Formula, Symmetry, Case, Functional, Remark, Result
CuLu2O4, I4/mmm, -, MACE-MPA-0 (machine-learned potential), -, compression modulus 160 GPa
Ga6Al2Hf, P6/mmm, -, r2SCAN, -, E_form 0.01 eV/atom
GaRhZr, P63/mmc, -, PBEsol, -, compression modulus 164 GPa
ScNaSnS4, Imma, -, HSE06, -, "calculated direct gap Eg,dir 1.483 eV"
PbRh2Cr, I4/mmm, +2% (001) biaxial strain, r2SCAN, -, volume per atom 16.2 Å³ per atom
Fe3PtNi4, C2/m, "-4.5% biaxial strain in the (010) plane, other dimensions held", PBEsol, -, average nearest-neighbour interatomic distance 2.360 Å; shortest center-to-vertex distance in the Fe coordination polyhedron 2.341 Å; distance from Fe to its farthest first-shell neighbor 2.520 Å
Pt2MoSe3Te3, Cm, -, rev-vdW-DF2, -, volume per atom 23.6 Å³ per atom
Ga2TaO4, Imma, -, SevenNet-0 (machine-learned potential), doubtful: it relaxed to a cell whose proportions differ from the given one's by over 8%, volume per atom 15.8 Å³ per atom
AlW6Ti, P4/mmm, -, MACE-MPA-0 (machine-learned potential), -, min. optical phonon freq. at Γ (imag. as negative) 102.3 1/cm
Pd4PtFeMn4, P4mm, -, MACE-MPA-0 (machine-learned potential), not the ground state; doubtful: it relaxed to a cell whose proportions differ from the given one's by over 8%, volume per atom 14.9 Å³ per atom
H6VO3F3, R3m, at 1.5 GPa, r2SCAN, -, magnetic moment per atom 0.15 Bohr magnetons per atom
Zn5MgS3Te3, P3m1, +1.5% axial strain along [11-20] at fixed cross-section, LDA, -, calculated VBM–CBM gap 0.29 eV
AlRu4Nb3, R-3m, -, optB88-vdW, doubtful: it includes the strain energy of another functional's geometry, E_form -0.37 eV/atom
ZnCaSrP2, Cmc21, -2% (001) biaxial strain, HSE06, -, calculated VBM–CBM gap 1.63 eV
ScBi3S3Te3, Pm, -, HSE06, -, calculated VBM–CBM gap 1.45 eV
SnSmO, P4/nmm, lattice parameters set to LuSnO values, HSE12s, -, calculated VBM–CBM gap 0.00 eV
Tl2SeCl4Br2, I4/mmm, +3% biaxial strain in the (001) plane, PBEsol, doubtful: two programs disagree under PBEsol, hole eff. mass (directional harmonic avg.) 2.140 m_0
Co3RuSc4, P4/mmm, -, SevenNet-l3i5 (machine-learned potential), -, "elastic stiffness constant C44 20.15 GPa; νH 0.389; speed of sound (longitudinal, polycrystalline) 5.256 km s⁻¹; vt (polycrystal) 2.238 km s⁻¹; elastic-constant Debye temperature TD 301.7 K"
Ti2VRuN4, P-6m2, -, r2SCAN, -, density of electronic states g(E) within roughly 0.2 eV on either side of the Fermi level 0.315 states/eV per atom
C4O2Se4, P21/c, -, DD-RSH-CAM, -, "calculated direct gap Eg,dir 4.668 eV"
Fe3Sr2O5, Cmmm, without spin polarization, PBEsol, -, density of electronic states g(E) within roughly 0.4 eV on either side of the Fermi level 1.201 states/eV per atom; total energy with respect to the ferromagnetically initialised solution 558.1 meV per Fe atom
AlMnLa2O6, R-3, -, PBEsol, -, magnetic moment per atom 0.40 Bohr magnetons per atom
Li2TlGaSe4, Aem2, -, PBEsol, -, volume per atom 25.0 Å³ per atom
TiSc2O, P63/mmc, -1% (0001) biaxial strain, r2SCAN, -, volume per atom 15.8 Å³ per atom
V3ZrS5Te3, P3m1, -, SCAN+rVV10, doubtful: it includes the strain energy of another functional's geometry, E_form -0.89 eV/atom
ordered In0.5Ga0.5Sb, P3m1, -, PET-OMat-S (machine-learned potential), without LO-TO splitting, highest Γ-point phonon frequency 189 1/cm
RhPtNiGa, F-43m, -, LDA, -, calculated VBM–CBM gap 0.00 eV
C5H13O3P, P21/c, at 1 GPa, r2SCAN+rVV10, -, electron effective mass 0.65 m_0
RhCo2Fe, I-4m2, -, r2SCAN, -, magnetic moment per atom 1.91 Bohr magnetons per atom
ZrGeSiN4, Imma, "+1% biaxial strain in the (001) plane, other dimensions held", r2SCAN, -, electron effective mass 0.37 m_0
L21 SnCuNi2, -, -, SG4, -, density of electronic states g(E) within roughly 0.2 eV on either side of the Fermi level 0.541 states/eV per atom; Fermi velocity averaged over the Fermi surface 6.194 10⁵ m/s
Ba5Hf4O13, I4/mmm, -1% uniaxial strain along [001], r2SCAN, -, "E_strain 1.282 meV/atom; σ (uniaxial, tension positive) -2.514 GPa"